Simulation summary

ordered In0.25Ga0.75Se in P63mc, no. 186 was studied in derived from AMSET without the carriers' screening of phonons (r2SCAN's bands fitted to HSE06's, with spin-orbit coupling), and from the phonons' Boltzmann equation (r2SCAN+rVV10), where its peak n-type ZT at 900 K with the lattice thermal conductivity scaled from 300 K equals 0.2312. MnPt2Se6 in C2/m was studied in hybrid DFT (HSE06), where its calculated minimum direct band gap equals 0.70 eV and its calculated band gap including spin-orbit coupling equals 0.62 eV. Ag2TeO3 in P21/c, no. 14 was studied in G0W0 with the Bethe-Salpeter equation (from r2SCAN), where its energy of the lowest-lying direct excitonic state at the G₀W₀+BSE level equals 2.96 eV and its calculated binding energy of the exciton associated with the optical gap equals 0.34 eV. Within PET-MAD, anharmonic (SCPH), on a structure that the potential relaxed and DFT didn't, YGa3B4O12 in R32, no. 155 (temperature: 300) is found to have a lowest static mode wavenumber in the superlattice at 300 K from SCPH using a machine-learned force field of 50 cm⁻¹, a static-limit frequency of the lowest-lying mode that doubles the unit cell, from SCPH at 300 K with a machine-learned force field of 59 cm⁻¹, a lowest static optical phonon frequency at Γ, if that mode is polar (SCPH, ML potential, 300 K) of 50 cm⁻¹, an anharmonicity score σ^A with quantum zero-point fluctuations at 300 K from SCPH using an MLIP of 0.22, a vibrational free energy at 300 K from SCPH with a machine-learned potential of 80.6 meV/atom and a lowest temperature of dynamical stability from SCPH with an MLIP of 0.0 K. ZrTa2N in P4/nmm, no. 129 was studied in r2SCAN, for the best-conducting or the mean polarisation (remark: above a zero of ε1 at 2.24 eV that is too damped to count), where its lowest plasmon energy ħω_p (highest-conductivity or averaged polarization) equals 20.27 eV. RbBS2 in R-3c was studied in DFT (r2SCAN), where its crystal density equals 2.41 g/cc, its formation energy with respect to competing phases equals -43 meV/atom and its crystal binding energy relative to isolated atoms equals 4.24 eV/atom. Within DFT (r2SCAN), NdCuSn in P63mc, no. 186 is found to have a mean atomic volume of 23 Å3/atom. Within the bands' velocities (r2SCAN, with PBEsol's spin-orbit correction), Ta2V3Ge in P63/mmc, no. 194 is found to have an intraband plasma energy at the r2SCAN level of 2.92 eV. wurtzite MgSe in P63mc (gap: HSE06) was studied in the Bethe-Salpeter equation (on r2SCAN's bands, from HSE06's gap), where its excitation energy of the lowest bright exciton (using the HSE06 band gap) equals 3.50 eV. Within r2SCAN+U, olivine-type LiCoAsO4 is found to have a crystal density of 4.45 g/cc and a formation energy with respect to competing phases of 6 meV/atom. Within DFT (r2SCAN), NpCo2Ge2 in I4/mmm is found to have a formation energy from the elements of -0.4 eV/atom. Ca3GeO in Pnma, no. 62 was studied in DFT (r2SCAN), where its κ_L along a at 300 K (BTE, r2SCAN) equals 2.91 W/(m K), its phonon thermal conductivity along b at 300 K from r²SCAN Boltzmann transport calculations equals 2.66 W/(m K), its r2SCAN BTE lattice thermal conductivity along c at 300 K equals 2.98 W/(m K), its mean free path above which phonons carry half of the heat at 300 K (Boltzmann transport, r²SCAN) equals 3.5 nm, its κ_L (avg., isotopically pure, 300 K, r2SCAN-BTE) equals 2.91 W/(m K) and its 4-phonon to total scattering rate ratio for heat-carrying modes (phonon BTE, r2SCAN, 300 K) equals 15.2 %. BiRuTe in P21/c, no. 14 was studied in r2SCAN+rVV10 (remark: without LO-TO splitting), where its maximum zone-center phonon frequency (no LO-TO splitting) equals 250 cm⁻¹. RbPO2F2 in Pnma was studied in DFT (PBEsol), where its crystal density equals 2.96 g/cc and its formation energy with respect to competing phases equals 9 meV/atom. CaHfN2 in R-3m, no. 166 was studied in DFT (r2SCAN), where its crystal density equals 7.88 g/cc, its formation energy with respect to competing phases equals -183 meV/atom and its crystal binding energy relative to isolated atoms equals 6.32 eV/atom. Within DFT (r2SCAN), Ni3InSn2 in P6/mmm, no. 191 is found to have a mean atomic volume of 17 Å3/atom. RbTl3O5 in Pnma, no. 62 was studied in r2SCANh, where its formation energy from the elements equals -0.9 eV/atom. Within DFT (r2SCAN), Hf2Ti2C3 in R-3m, no. 166 (remark: the magnetic order is undecided) is found to have a highest magnetic moment on any atom of 0.06 μ_B, a magnetisation μ_0M of 0.03 T, an absolute value of the spin polarization at E_F of 34 % and an E(lowest non-FM order) − E(FM) of 1 meV per magnetic atom. Within Boltzmann transport with scattering in proportion to the density of states (r2SCAN's bands fitted to HSE06's, with spin-orbit coupling), Bi3ScSe6 in P21/m, no. 11 (temperature: 300, bands: hse06, doping: 19) is found to have a Seebeck coefficient α at 300 K for 10¹⁹ cm⁻³ electron doping with relaxation time τ ∝ 1/DOS of -173 μV K⁻¹ and a S (p = 10¹⁹ cm⁻³, T = 300 K, 1/τ ∝ DOS) of 237 μV K⁻¹. Within Boltzmann equation in r2SCAN+U, with Se's mass set to 127.6, PbCr2SeO8 in Cmmm, no. 65 (temperature: 300, mass of: Se, mass: 127.6) (remark: without scattering by spins) is found to have a Tr(κ_ph)/3 at T = 300 K from the phonon Boltzmann equation at the r2SCAN+U level, with one atomic species assigned a different mass of 15.59 W/(m K), a lattice thermal conductivity along the most conductive direction at 300 K from the Boltzmann transport equation (r2SCAN+U, atomic mass of one element changed) of 18.62 W/(m K), a smallest principal value of the lattice thermal conductivity tensor at 300 K from the Boltzmann transport equation with r²SCAN+U and a modified mass for one element of 12.45 W/(m K), a lattice thermal conductivity anisotropy ratio κ_max/κ_min at 300 K (BTE, r2SCAN+U, one element's mass changed) of 1.50, an average isotopically pure lattice thermal conductivity at 300 K (BTE, r2SCAN+U, atomic mass of one element modified) of 15.77 W/(m K) and an a-axis phonon thermal conductivity κ_ph at T = 300 K (Boltzmann transport, r2SCAN with Hubbard U, one element's mass artificially changed) of 15.69 W/(m K). ScAgAl2 in P4/mmm was studied in DFT (r2SCAN), where its room-temperature resistivity equals 10 micro-ohm cm. Within DFT (r2SCAN), NaSbS2 in C2/m is found to have an ion-clamped dielectric constant of 17.01. Within DFT (r2SCAN), La2ZnO2 in I4/mmm, no. 139 is found to have a room-temperature resistivity of 65 micro-ohm cm. MgAu2 in Cmcm was studied in r2SCAN+rVV10, where its crystal density equals 13.52 g/cc, its formation energy with respect to competing phases equals 4 meV/atom, its crystal binding energy relative to isolated atoms equals 3.60 eV/atom and its DOS at E_F equals 0.25 per eV per atom.